DFT results

Formula, Space group, experimental value, Method, Net magnetic moment [μB per atom]
MnFeGaO4, Cm, "MnFeGaO4 (spinel, Fd-3m): saturation moment per atom 0.119 μB (quenched)", r2SCAN+U, 0.00